DFT results

When CsHgBiF6 (P3) is calculated with vdW-DF3-opt1, the volume is 15.5 Å³/atom.